DFT results

CoFe (equiatomic iron-cobalt) (Pm-3m), in tension along [110], other stresses relaxed | DFT-PBEsol | deformation energy ΔE at 1% strain in tension: 1.0 meV atom⁻¹ | deformation energy ΔE at 2.5% strain in tension: 5.9 meV atom⁻¹ | deformation energy ΔE at 5% strain in tension: 23.0 meV atom⁻¹ | deformation energy ΔE at 7.5% strain in tension: 49.9 meV atom⁻¹ | deformation energy ΔE at 10% strain in tension: 85.7 meV atom⁻¹ | deformation energy ΔE at 12.5% strain in tension: 129.2 meV atom⁻¹